Simulation summary

Within PBE+D3(BJ), a sheet of SrHfTe6 in Amm2 (2 layers) (remark: doubtful) is found to have a workfunction of 5.00 eV.

V_O× in cubic TiSrO3 (supercell size: 40 atoms) was studied in r2SCAN, where its average outward relaxation of the first-neighbor shell around the defect equals 0.078 Å and its largest displacement magnitude among host-lattice atoms equals 0.105 Å.